With HSE06, we obtain for tetragonal SrC2 (space group I4/mmm) a net magnetization of 0.00 Bohr magnetons per atom.
With an independent-particle absorption spectrum with spin-orbit coupling (r2SCAN, with HSE06's shift), we obtain for Cu2BeSiTe4 (space group I-42m) (gap: HSE06, wavelength: 589, thickness: 500) a calculated SOC-included offset of the absorption edge above Eg of 0.35 eV, a refractive index at 589 nm including spin-orbit coupling of 3.22 and a double refraction at a wavelength of 589 nm with spin-orbit effects included of 0.444.
Calculations on Ti2SnN (space group P63/mmc) with r2SCAN, from the optical spectrum yield a free-carrier plasma frequency ωp of 5.03 eV.
Calculations on YAlSe3 (space group Pm) with r2SCAN+rVV10 yield a formation energy of -1.57 eV/atom.
With a calculation of the electrons' pair interaction (RPA screening on LDA's bands), we obtain for Y8C3N (space group R-3m) an electron-electron repulsion parameter μ of 0.62.
With r2SCAN+rVV10, we obtain for Ca3PbTi4O12 (space group Pm) a K0 of 163 GPa.
With r2SCAN, we obtain for Fe2Rh5Ge (space group P4/mmm) a K0 of 227 GPa.
With r2SCAN, we obtain for Ba2CuGeSi2 (space group Pmm2) (spin-orbit: if heavy) an electrical resistivity due to phonon scattering at 300 K in the direction of highest conductivity (r²SCAN plus any spin-orbit coupling correction) of 51.65 μΩ·cm, a ρ_max/ρ_min over directions (r2SCAN, SOC-corrected where applicable) of 2.77, a phonon-limited resistivity at 77 K from the Ziman formula (r2SCAN, including any spin-orbit correction) of 14.48 μΩ·cm, a relative increase in electron-phonon resistivity with temperature at 300 K in r²SCAN (spin-orbit correction included, if any) of 0.358 % per K, a r2SCAN Drude scattering time τ of electrons at 300 K, including any SOC correction of 8.5 fs and a Drude plasma frequency from r2SCAN, SOC-corrected where applicable of 2.64 eV.